- AlF* → Al* + F* on Rh(111): optB88-vdW//rev-vdW-DF2 (remark: this method puts whole depositions too far uphill) reaction energy (each species adsorbed separately) 2.15 eV
- gaseous SiMe2(NMe2)2, name: bis(dimethylamino)dimethylsilane: ωB97M-V//ωB97X-D3(BJ) change in the cation's energy on relaxing from the neutral's geometry -0.64 eV
- non-crystalline In–Ga–Zn oxide with [In]:[Ga]:[Zn] = 1:2:1, Ga atom (bonded to 4 O; 3.64 Å from the defect) at interstitial H (charge +1; as a hydroxyl; nearest metals In at 2.7 Å, Ga at 2.9 Å, In at 2.9 Å, Ga at 3.2 Å and Ga at 3.3 Å): LAK on r2SCAN geometries (remark: such values missed their lab check; a learned potential made the glass; includes a lasting rearrangement of the glass) quadrupole coupling C_Q of ⁷¹Ga -20.5 MHz
- O solute at the (10-13)[1-210] STGB in hcp Ru, interstitial, 4.5 solute atoms/nm²: PBEsol + Landauer transport (remark: the same calculation in r2SCAN missed its lab check on pure metals' clean boundaries; may not be converged) specific resistance added to the clean boundary's 0.266 fΩ m², specific resistance 0.586 fΩ m², mean electron reflection probability 50.6 %, Landauer conductance per area 0.8639 ×10¹⁵ S/m²
- H₃PO₄-assisted aqueous reaction Si(NH₂)(OH)₂-OSiH₃ + H2O (Si–O cleavage, Si oxynitride cluster model), 3 additional explicit water molecules, 1 M etchant, associative mechanism: PBE0-D3(BJ)/SMD//B3LYP-D4 (remark: this method missed its lab check) Gibbs energy of the product complex relative to the separated reactants (25 °C) 11.1 kJ/mol
- gaseous InBr3(NCMe), name: (acetonitrile)tribromoindium: binary-encounter-Bethe (BEB) theory on Hartree-Fock orbitals with an ωB97M-V threshold (remark: not checked against measurements) total electron-impact ionization cross section at 70 eV 21.7 Å², total electron-impact ionization cross section at 100 eV 20.7 Å², total electron-impact ionization cross section at 200 eV 16.1 Å², total electron-impact ionization cross section at 500 eV 9.35 Å², total electron-impact ionization cross section at 1000 eV 5.67 Å²
- amorphous In-Zn oxide (In:Zn = 1:5), Zn atom (bonded to 4 O; 2.70 Å from the defect) at interstitial H (charge +1; as a hydroxyl; nearest metals Zn at 2.5 Å, Zn at 2.5 Å, Zn at 2.6 Å, Zn at 2.7 Å and Zn at 2.8 Å): LAK on r2SCAN geometries (remark: such values missed their lab check; a learned potential made the glass; includes a lasting rearrangement of the glass) quadrupole coupling C_Q of ⁶⁷Zn 32.0 MHz
- amorphous Si₃N₄ surface with 4.3 NH₂ and 4.3 NH groups per nm², reacted hexafluoroacetylacetone (enol) (split into C5HF6O2 (with no bond to the surface) and H (on N)), θ = 0.86 nm⁻²: r2SCAN on r2SCAN+rVV10 geometries (remark: one small patch, and a learned potential made the glass; the surface is metastable, as it has a lower form; other products may be lower) shift of the vacuum level by the adsorbate (relative to the adsorbate-free surface) 1.19 eV
- tetragonal SnO₂ (P42/mnm) with 3.12% of the O atoms replaced by H (1.7×10²¹ cm⁻³), neutral dopants in a periodic supercell, undoped r2SCAN lattice parameters, without SOC: LAK on r2SCAN geometries (remark: not checked against measurements) Fermi level above the conduction band edge (undoped host with as many electrons in jellium) 1.542 eV
- dissociation of adsorbed C₂H₂ into 2 adsorbed CH on the Si-terminated CoSi₂(111) surface: rev-vdW-DF2 (remark: this method missed its lab check; the saddle has no imaginary mode on a rigid slab) activation barrier from the adsorbed reactant 2.08 eV, energy of the transition state relative to the gas-phase reactant -0.41 eV
- two-atom system of uncharged Cl and Pb in free space, classical trajectories on the repulsive branch of the lowest potential curve found, at the stated c.m. energy: scalar-relativistic Hartree-Fock (remark: not checked against measurements) momentum-transfer cross section (at 100 eV) 4.76 Å², momentum-transfer cross section (at 300 eV) 2.87 Å², momentum-transfer cross section (at 1000 eV) 1.53 Å², momentum-transfer cross section (at 3000 eV) 0.780 Å²
- polar orthorhombic (Pca21) Hf₀.₅Zr₀.₅O₂, (011) film with ε_xx = ε_yy = 0% in the film plane, one quasirandom Hf₁₆Zr₁₆O₆₄ supercell, monodomain, index 1 for the long axis, index 3 for the polarization direction relative to fluorite: PBEsol (remark: not checked against measurements) piezoelectric constant d33,f of a clamped film (along its normal) -1.71 pm/V